{"compound": "Ba1 Ge1 Ir1", "space_group": "No. 129", "system": "(100) slab, 8.4 Å film", "method": "PBEsol", "WF [eV]": 2.79}
{"compound": "Y4HfN5", "space_group": "I4/m", "system": "(110) surface, 16.0 Å film", "method": "LDA", "WF [eV]": 1.30}
{"compound": "Ni1 Pd1 Ta1 Te3", "system": "neutral Te vacancy defect (Vac(Te)) (next to 3 Pd and 1 Ta) in a sheet, 36-atom cell", "method": "HSE06", "remark": "doubtful", "WF [eV]": 4.66}
{"compound": "Hf5 N6 Y1", "space_group": "No. 12", "system": "(010) slab, 14.5 Å film", "method": "HSEsol", "WF [eV]": 3.51}
{"compound": "Ge1 V1 Zr1", "space_group": "No. 139", "system": "(001) slab, 14.4 Å film", "method": "PBEsol+SOC", "WF [eV]": 3.17}
{"compound": "Al2 Au2 Ba1 Mg1", "space_group": "No. 164", "system": "(11-20) slab, 4.5 Å film", "method": "mBEEF", "WF [eV]": 3.70}
{"compound": "Cu1 Pd6 Zn2", "space_group": "No. 69", "system": "(100) slab, 8.0 Å film", "method": "vdW-DF-cx", "WF [eV]": 4.86}
{"compound": "Mg2Ir3Sb", "system": "(10-10) film, about 8 Å thick (on the ordered crystal's own axes), with In for the outermost Mg", "method": "LDA", "WF [eV]": 4.79}
{"compound": "V2W5", "system": "(001) film, about 14 Å thick ({310} on the underlying cubic axes)", "method": "r2SCAN", "WF [eV]": 3.91}
{"compound": "Pt5 Rh4 Zn1", "space_group": "No. 123", "system": "(110) slab, 5.8 Å film", "method": "PBEsol", "WF [eV]": 5.39}
{"compound": "Ag1 Cu4 Zn5", "space_group": "No. 123", "system": "(110) slab, 8.1 Å film", "method": "optB88-vdW", "WF [eV]": 4.42}
{"compound": "Hf1 Mn1 Rh1 Ti1", "space_group": "No. 99", "system": "(110) slab, 6.5 Å film", "method": "r2SCAN", "remark": "doubtful", "WF [eV]": 4.14}